| Crystal | Space group | Functional | Theoretical smallest direct gap [eV] |
|---|---|---|---|
| LiLa2AgO2Se2 | P-4m2 | r2SCAN+D3(BJ)-ATM | 2.538 |